First-principles data

Ti6In2O (C2/m), (001) surface
functional: r²SCAN
work function: 4.35 eV

orthorhombic CsClO₄
functional: diffusion Monte Carlo on cohesion (with LDA's fixed nodes, against r2SCAN)
change in cohesive energy on going from DFT to diffusion QMC: -0.18 eV/atom

Ag₂HgSiS₄ (I4̄2m)
functional: r²SCAN
formation energy per atom: -0.41 eV/atom

Ba₂Mg₃H₁₀ (C2/m)
functional: r²SCAN
total magnetic moment per atom: 0.00 μB/atom

Y₂MnFeO₆ (P2₁/c), transition: Curie
functional: HSE06 fit to orders, Monte Carlo
Curie temperature from HSE06 energy mapping: 168 K

Fe3Ni4Ga (I4/mmm)
functional: r²SCAN
ρ: 8.58 g cm⁻³
energy relative to the most stable decomposition products: 24 meV atom⁻¹
cohesive energy: 4.59 eV/atom
N(E_F): 0.50 per eV per atom

Fe₆Al₂B (Fm3̄m)
functional: r²SCAN
shear modulus of elasticity: 22 GPa
elastic modulus: 63 GPa

Rb₆Na₂MnW₆O₂₄·12H₂O (R3̄m)
functional: r2SCAN+U+rVV10
formation energy per atom: -1.70 eV/atom